DFT results

At the r²SCAN+rVV10 shifted to the HSE06 gap level, rhombohedral Ba3 Lu1 S6 Y1 (R-3c) shows an ordinary refractive index at 589 nm of 2.35 and a nc(589 nm) of 2.51.
According to r2SCAN meta-GGA, YMg2Cr3S8 (R-3m) has a hull distance of 53 meV atom⁻¹, an E_coh per atom of 4.41 eV/atom and a mass density of 3.23 g cm⁻³.
At the r²SCAN+U level, orthorhombic F3 O1 Rb1 V1 (Pbam) shows a calculated Eg (direct) of 2.55 eV.
At the r²SCAN+rVV10 level, K2GaI3 (Immm) shows an average volume of potassium atoms by Bader partitioning of 22.3 Å³, an average volume of gallium atoms by Bader partitioning of 26.6 Å³ and an average volume of iodine atoms by Bader partitioning of 56.8 Å³.
At the r²SCAN+rVV10 level, C7H13N3O3 (P21) shows an average electron effective mass of 19.00 m₀.
According to r2SCAN meta-GGA, RhPd2Bi (P4/mmm) has an unscreened plasma energy of the conduction electrons of 2.64 eV, a minimum unscreened ħω_p over polarizations of 2.54 eV, a position of the lowest plasmon resonance of 19.12 eV, a solar-weighted absorptance of an optically thick sample of 37 %, a light transmittance τv of a 10 nm layer of 13 % and a spectral width of the hyperbolic regime of 0.00 eV.
According to r2SCAN meta-GGA, Sc2MnRu5B2 (P4/mbm) has a magnetic moment of 0.2 μB/atom.
According to r2SCAN meta-GGA, Cu3RhO6 (R3) has a depth of the other spin channel's band edge below the valence band maximum of 0.05 eV and a CBM offset between the two spin channels of 0.20 eV.
According to r2SCAN meta-GGA, orthorhombic In5 Pd4 Sr2 (Fmmm) has a main component Vzz of the EFG tensor at Sr of 5.50 ×10²¹ V/m², a ηQ(Sr) of 0.49, a magnitude of e²qQ/h at the Sr site of 40.5 MHz, a highest ν_NQR(Sr) of 6.62 MHz, a main component Vzz of the EFG tensor at Pd of -3.32 ×10²¹ V/m² and a ηQ(Pd) of 0.12.
At the r²SCAN+U+rVV10 level, rhombohedral Cl6 K1 Tl2 V1 (R-3) shows an in-plane (ab) hole effective mass of 3.3 m₀ and a hole effective mass along the c axis of 19 m₀.
According to r²SCAN+rVV10, Ag5Cl7 (P-1) has an average Bader charge of Ag of 0.73 e and an average Bader charge of Cl of -0.52 e.
According to r2SCAN meta-GGA, orthorhombic Nd3 Tl5 (Cmcm) has a bulk modulus of 58 GPa.
According to r2SCAN meta-GGA, orthorhombic Cu4 Ge4 Hf1 Y2 (Immm) has a R(450 nm) of 48 %, a R(550 nm) of 48 %, a R(633 nm) of 47 % and a R(650 nm) of 47 %.
At the r2SCAN meta-GGA level, orthorhombic Cu1 Rh1 S4 Sn1 (Imma) shows an elastic stiffness constant C44 of 54.3 GPa, an elastic stiffness constant C55 of 56.9 GPa and an elastic stiffness constant C66 of 38.8 GPa.
According to r2SCAN meta-GGA, orthorhombic Hf1 Sc3 Zr2 (Pmmn) has a colour parameter L* of 78, a colour parameter a* of 2, a b* value of 6 and a C*ab of 6.
According to r2SCAN meta-GGA, tetragonal Al2 Hf1 Ni9 (P4/mmm) has a main component Vzz of the EFG tensor at Hf of 1.75 ×10²¹ V/m², a ηQ(Hf) of 0.00, a magnitude of e²qQ/h at the Hf site of 142 MHz, a highest ν_NQR(Hf) of 30.5 MHz, a main component Vzz of the EFG tensor at Al of -0.05 ×10²¹ V/m² and a ηQ(Al) of 0.00.